Simulation summary

Within HSE06, a (110) slab of CuMoO4 (copper molybdenum oxide) (Cmcm, No. 63) (film 14.4 angstroms in thickness) is found to have a conduction band minimum below the vacuum level of 4.27 eV.
Within HSE06, a (110) slab of BaCaCdAsBi (Cmc2_1, No. 36) (film 8.9 angstroms in thickness) is found to have a conduction band minimum below the vacuum level of 2.36 eV.
Within r²SCAN, a (110) slab of Cd2Mn3O8 (cadmium manganese oxide) (C2/m, No. 12) (film 15.1 angstroms in thickness) (remark: not the ground state) is found to have a conduction band minimum below the vacuum level of 4.66 eV.
Within r²SCAN+rVV10, a sheet of LiSnBr3 (Cmc21) (1 layer) is found to have a conduction band minimum below the vacuum level of 3.49 eV.
A (110) slab of In2SbBi (I-42d, No. 122) (film 4.7 angstroms in thickness) was studied in PBEsol, where its conduction band minimum below the vacuum level equals 3.72 eV.
The (110) surface of Mg2MnGaN4 (Pmn21) (8.5 Å film) was studied in HSE06, where its conduction band minimum below the vacuum level equals 2.84 eV.
Within HSE06, a (11-20) slab of BaRhO6I (P312, No. 149) (film 10.5 angstroms in thickness) is found to have a conduction band minimum below the vacuum level of 4.09 eV.
A (001) slab of TlFeBr4 (thallium iron bromide) (Pnna, No. 52) (film 5.1 angstroms in thickness) was studied in HISS (remark: not the ground state), where its conduction band minimum below the vacuum level equals 4.51 eV.
Within optB88-vdW, a freestanding sheet of TiPtSe4 (titanium platinum selenide) (C2/m, No. 12) (1L nanosheet) is found to have a conduction band minimum below the vacuum level of 4.87 eV.
Within LDA, a (001) film of InI2 (about 11 Å thick) is found to have a conduction band minimum below the vacuum level of 4.18 eV.
A film with its surfaces parallel to the (11-20) planes of Y2CF2 (~7 Å thick, indexed on the ordered crystal's axes) was studied in r²SCAN, where its conduction band minimum below the vacuum level equals 1.58 eV.
Within HSE06, a (10-10) slab of Pb6STe5 (P-3m1, No. 164) (film 11.7 angstroms in thickness) is found to have a conduction band minimum below the vacuum level of 4.02 eV.